Simulation summary

β-ThSiO$_{4}$, temperature: 600; r2SCAN meta-GGA; maximum directional lattice thermal conductivity at 600 K from the Boltzmann transport equation with r2SCAN: 2.58 W/mK; isotope-pure κ$_{ph}$ at T = 600 K, averaged over directions (BTE, r2SCAN): 2.20 W/mK; proportion of heat-carrying phonon scattering due to four-phonon interactions in an r2SCAN BTE calculation at 600 K: 10.0 %; phonon mean-free-path at a normalised accumulated thermal conductivity of 0.5 at 600 K (Peierls–Boltzmann equation, r²SCAN): 9.8 nm; κ$_{ph}$,a (600 K, r2SCAN BTE): 1.96 W/mK; lattice thermal conductivity along the b axis at 600 K (BTE, r2SCAN): 2.06 W/mK
potassium palladium telluride K$_{2}$PdTe in Cmcm; r²SCAN+rVV10; cell volume per atom: 30 Å^3/atom
La-Cu-Au compound LaCu$_{3}$Au$_{2}$ in P6/mmm; r²SCAN, intrinsic part, bands filled at 300 K; σ$_{SH}$ (r2SCAN): 268 ħ/e S/cm; unconventional spin Hall conductivity (r²SCAN, spin polarisation along the spin flow): 33 ħ/e S/cm
sodium silver gold selenide Na$_{3}$AgAu$_{2}$Se$_{3}$ in P2$_{1}$/m; r²SCANh; ε$_{∞}$: 4.31; minimum optical phonon frequency at q = 0: 20 cm⁻¹; highest zone-centre phonon wavenumber with the longitudinal-optical (LO) correction: 256 cm⁻¹
strontium tantalum oxide Sr$_{5}$Ta$_{4}$O$_{15}$ in P$\bar{3}$m1; HSE06, of the electrons alone, at long wavelengths; birefringence δ: 0.089; n: 2.000
lanthanum iron rhodium oxide La$_{2}$FeRhO$_{6}$ in P2$_{1}$/c, (010) surface plane; r2SCAN meta-GGA; surface energy: 1.4 J/m^2
lead oxide Pb$_{3}$O$_{4}$ in P4$_{2}$/mbc; HSE06 hybrid DFT; computed E$_{g}$^dir: 2.15 eV
TaNi2TeSe in Pnma; r2SCAN meta-GGA; bulk resistivity at room temperature: 73 μΩ-cm
actinium rhodium hydride Ac$_{4}$RhH$_{12}$ in Im$\bar{3}$m; r2SCAN meta-GGA; computed E$_{g}$: 0.0 eV
calcium iron fluoride CaFeF$_{5}$ in C2/c; r²SCAN+U; minimum optical phonon frequency at q = 0: 43 cm⁻¹
neptunium tungsten oxide NpWO$_{6}$ in R$\bar{3}$; r²SCAN+U; modulus of rigidity: 50 GPa; E: 104 GPa
TaNb6Al in Pmm2; r2SCAN meta-GGA; density: 8.88 g cm⁻³; energy above the lowest-energy combination of other phases: 26 meV/atom; cohesive energy per atom: 6.35 eV atom⁻¹; DOS(E$_{F}$): 0.89 per eV per atom
Nb$_{4}$C$_{3}$O$_{2}$ in C2/m; isotropic Eliashberg theory in r²SCAN; isotropic Eliashberg T$_{c}$: 4.2 K
tantalum vanadium oxide Ta$_{2}$V$_{4}$O$_{9}$ in Pbcn; r²SCAN+U; maximum magnetic moment on an individual atom: 2.10 Bohr magnetons; magnetization: 0.00 T; energy of the lowest non-ferromagnetic order relative to the ferromagnetic state: -239 meV per magnetic atom
lutetium nickel phosphide Lu$_{2}$NiP$_{2}$ in P6$_{3}$/mmc; HSE06 hybrid DFT; computed E$_{g}$: 0.0 eV
GaSbTe in R-3m, (0001) surface; r²SCAN+rVV10; surface energy: 0.1 J/m^2